[r2SCAN meta-GGA] La₂IrAu intermetallic (P2₁/m): C11 = 86.5 GPa, C12 = 63.3 GPa, C13 = 51.9 GPa, C22 = 117 GPa, C23 = 76.6 GPa, C33 = 101 GPa